## vacuum-separated Hf0.5Zr0.5O2 (101) slab containing 6 cation planes and constructed from the tetragonal structure (space group P42/nmc), indexed on a 3.6 × 3.6 × 5.2 Å cell, Hf and Zr in alternate planes, bare, doped with 1 Be for Hf and 1 O vacancy per 45 Å² cell, dopants in the middle layers
r²SCAN+rVV10 results
remark: not checked against measurements; the doped film is only metastable; includes a rearrangement of a face
solution energy (taking up wurtzite BeO and giving off monoclinic HfO2): 2.584 eV per Be
magnitude of the change on doping in the vacuum-level step: 0.35 eV